Ba3Ta4O12 (space group Im-3m) was studied in r²SCAN, where its reflectance (450 nm) equals 6 %, its reflectance (550 nm) equals 2 %, its reflectance (633 nm) equals 3 % and its reflectance (650 nm) equals 10 %.
Ba2Pt4AuGe3 (space group P-4m2) was studied in r²SCAN, where its quadrupole coupling size (Au) equals 106 MHz and its highest NQR line (Au) equals 53.0 MHz.
Mo incorporated on the vanadium sublattice in TaVO5 (space group P21/c) (Wyckoff 4e, fractional coordinates (0.35, 0.24, 0.91), defect formation energy minimized over allowed chemical potentials) was studied in r²SCAN with HSE06 band edges (remark: further charges may be stable), where its formation energy with Fermi level at valence band top (charge +1) equals -2.91 eV.
The 197Au Mössbauer effect in Zr6AuIn (space group P4/mmm) was studied in r²SCAN, where its quadrupole splitting (Au) equals -0.12 mm/s, its field gradient Vzz (Au) equals -1.11 ×10²¹ V/m² and its field gradient's asymmetry (Au) equals 0.00.
Within DD-RSH-CAM, V on Si's site in 3C-SiC (space group F-43m) (remark: further charges may be stable) is found to have a zero phonon line (hole capture at charge 0) of 1.12 eV, a relaxation energy (hole capture at charge 0) of 0.37 eV, a mean phonon energy (hole capture at charge 0) of 92 meV, a lower bound on the Huang Rhys factor (hole capture at charge 0) of 4.0, a classical barrier to nonradiative capture (hole capture at charge 0) of 0.38 eV and an emission peak if radiative (hole capture at charge 0) of 0.75 eV.
Within r²SCAN, the 197Au Mössbauer effect in MgAuZn (space group Cmcm) is found to have a quadrupole splitting (Au) of 0.78 mm/s, a field gradient Vzz (Au) of 6.48 ×10²¹ V/m² and a field gradient's asymmetry (Au) of 0.92.
MnNi3Zn2 (space group P4/mmm) was studied in r²SCAN with spin–orbit coupling, where its magnetic anisotropy constant equals -0.32 MJ/m³ and its magnetic anisotropy energy equals -0.047 meV per magnetic atom.
Within r²SCAN with spin–orbit coupling, MnNiP2 (space group Pmc21) is found to have an orbital moments (spins along a, Mn) of 0.008 μB and an orbital moments (spins along b, Mn) of 0.009 μB.
Within r²SCAN, SrMnAuP (space group P4/nmm) is found to have a field gradient Vzz (Au) of 41.2 ×10²¹ V/m², a field gradient's asymmetry (Au) of 0.00, a quadrupole coupling size (Au) of 544 MHz and a highest NQR line (Au) of 272 MHz.
Within r²SCAN, Ca2LaPd (space group Cmcm) is found to have a net magnetic moment of 0.00 μB/atom.
Within r²SCAN with spin–orbit coupling, Y3Co2Al5 (space group P4/mbm) is found to have an orbital moments (spins along c, Co) of 0.045 μB and an orbital moments (spins along a, Co) of 0.039 μB.
Within HSE06, Cl incorporated on the O sublattice neighboring Hf incorporated on the Al sublattice in α-alumina (space group R-3c) (remark: the host may rearrange around Cl_O–Hf_Al(-2); the host may rearrange around Cl_O(-1)) is found to have a binding energy (positive if they attract) (Cl_O(-1) + Hf_Al(-1) → Cl_O–Hf_Al(-2)) of 1.74 eV.
The 193Ir Mössbauer spectrum of WMnIr2 (space group I4/mmm) was studied in r²SCAN, where its quadrupole splitting (Ir) equals 0.42 mm/s, its field gradient Vzz (Ir) equals 2.74 ×10²¹ V/m² and its field gradient's asymmetry (Ir) equals 0.00.
Zn3Te2Se (space group Cc) was studied in r²SCAN+rVV10, where its rms displacement along one axis at 298 K (Zn) equals 0.118 Å, its rms displacement along one axis at 298 K (Te) equals 0.101 Å and its rms displacement along one axis at 298 K (Se) equals 0.100 Å.
Li2VCl4 (space group Cmmm) was studied in r²SCAN with spin–orbit coupling, where its magnetic anisotropy constant equals 0.0074 MJ/m³ and its magnetic anisotropy energy equals 0.0063 meV per magnetic atom.
Within r²SCAN with HSE06 band edges, Sb incorporated on the Ge sublattice in GeSi2O6 (space group C2/c) (optimal growth conditions for forming the defect) is found to have a formation energy with Fermi level at valence band top (charge +1) of -1.46 eV, a formation energy with Fermi level at valence band top (charge 0) of 1.97 eV and a formation energy with Fermi level at valence band top (charge -1) of 6.12 eV.
ZnInGeAs3 (space group Cm) was studied in r²SCAN+rVV10, where its rms displacement along one axis at 0 K (Zn) equals 0.048 Å, its rms displacement along one axis at 0 K (In) equals 0.041 Å, its rms displacement along one axis at 0 K (Ge) equals 0.042 Å and its rms displacement along one axis at 0 K (As) equals 0.042 Å.
Within r²SCAN with spin–orbit coupling, hole-type charge carriers in Ba4Sn2O (space group P21/m) (remark: The undoped crystal's own electrons and holes change the coefficient by 10 μV/K or more up to 10²⁰ per cm³ at 300 K, up to 10²⁰ at 600 K and up to 10²⁰ at 900 K, and the second set's often at heavier doping and lower temperature too. Those values, of which some even have their sign reversed, hang on the overlap, and on giving electrons and holes the same relaxation time. r2SCAN can close a real gap. HSE06 gives these bands no gap) is found to have a Seebeck coefficient at 300 K (doping 1e+19 per cm³) of -9 μV/K.
Within HSE06 with spin–orbit coupling, holes in Li2SnS3 (space group C2/c) is found to have a Seebeck coefficient at 300 K (doping 1e+21 per cm³) of 114 μV/K.
The 189Os Mössbauer spectrum of CsNpOsO6 (space group Imma) was studied in r²SCAN, where its quadrupole coupling (Os) equals -12.41 mm/s, its field gradient Vzz (Os) equals -17.4 ×10²¹ V/m² and its field gradient's asymmetry (Os) equals 0.17.
Within r²SCAN with spin–orbit coupling, Fe6IrSi (space group P4/mmm) is found to have a magnetic anisotropy constant of 0.50 MJ/m³, a magnetic anisotropy energy of 0.050 meV per magnetic atom, a magnetic anisotropy field of 0.62 T, a magnetic hardness parameter of 0.39 and a bound on the energy product of 683 kJ/m³.
Within r²SCAN+rVV10 with HSE06 band edges, a CuGaSe2(110)/SiGe(110) heterostructure (remark: not checked against measurements) is found to have a conduction offset (film less substrate) of -0.32 eV.
Within r²SCAN shifted to the HSE06 gap, SrMnPtO6 (space group P312) is found to have a refractive index at 589 nm of 1.10.
Within r²SCAN, the 119Sn Mössbauer effect in La5InSn2 (space group I4/mcm) is found to have a quadrupole splitting (Sn) of 0.69 mm/s, a field gradient Vzz (Sn) of -7.50 ×10²¹ V/m² and a field gradient's asymmetry (Sn) of 0.85.